r2SCAN meta-GGA gives a chlorine-on-oxygen substitution (Cl_O) in pyrite-type PbO2 (1-in-16 replacement) a unit cell dimension a of 5.466 angstrom, a mean dopant–neighbour distance over the 3 closest atoms of 2.608 angstrom and a relative change in volume per atom of 5.395 %.

r2SCAN meta-GGA gives Na substituting for Zr in L12 ZrRh3 in Pm-3m (1 in 8) a unit cell dimension a of 3.925 angstrom, a mean dopant–neighbour distance over the 12 closest atoms of 2.784 angstrom and a relative change in volume per atom of -0.377 %.

r2SCAN meta-GGA predicts that Pb4CdS3Se2 in I4mm, No. 107 has a unit cell dimension a of 4.236 angstrom, a cell parameter along the c axis of 29.73 angstrom, a crystallographic density Dx of 7.443 g/cc, a mean NN distance of 2.826 angstrom and a smallest interatomic separation of 2.666 angstrom.

r2SCAN+D3(BJ) predicts that 2H-SnS2 in P-3m1, No. 164 has a unit cell dimension a of 3.658 angstrom, a cell parameter along the c axis of 5.945 angstrom, a crystallographic density Dx of 4.406 g/cc, a mean NN distance of 2.569 angstrom and a mean interatomic distance between tin and its 6 nearest neighbouring atoms of 2.569 angstrom. Measurements on it find a = 3.648, c = 5.899 Å (hexagonal) and a density of 4.51 g/cm³ (hexagonal).

r2SCAN meta-GGA gives CsNaMg2Sb2 in P4mm, No. 99 a unit cell dimension a of 4.746 angstrom and a cell parameter along the c axis of 9.243 angstrom.

r2SCAN meta-GGA gives a sulfur-on-oxygen substitution (S_O) (1-fold site) in BaTiV2O8 in P-3m1, No. 164 (1-in-24 replacement) a unit cell dimension a of 5.519 angstrom, a cell parameter along the c axis of 7.162 angstrom, an average distance from the dopant site to its nearest neighbor of 2.132 angstrom and a relative change in volume per atom of 1.133 %.

DFT (PBEsol) predicts that Si7C4Ge3 in P1, No. 1 has a unit cell dimension a of 3.282 angstrom, a unit-cell parameter b of 4.822 angstrom and a cell parameter along the c axis of 12.67 angstrom.

r2SCAN meta-GGA predicts that a molybdenum-on-zirconium substitution (Mo_Zr) in Zr2Zn3In3 in Pmmm, No. 47 (1-in-8 replacement) has a unit cell dimension a of 4.224 angstrom, a unit-cell parameter b of 4.225 angstrom, a cell parameter along the c axis of 8.391 angstrom, a mean dopant–neighbour distance over the 12 closest atoms of 2.934 angstrom and a relative change in volume per atom of -1.567 %.